Calculated properties

At the DD-RSH-CAM level, a Pd-for-Zr substitution (Pd(Zr)) in ordered Hf0.5Zr0.5O2 (P21) (an ordered alloy) (remark: this charge state isn't settled) shows a closest palladium–oxygen distance, charge state -1 of 2.01 angstrom, a Pd off-site displacement, q = -1 of 0.28 angstrom, a closest palladium–oxygen distance, charge state -2 of 2.15 angstrom, a Pd off-site displacement, q = -2 of 0.25 angstrom, a closest palladium–oxygen distance, charge state -3 of 2.13 angstrom and a Pd off-site displacement, q = -3 of 0.35 angstrom.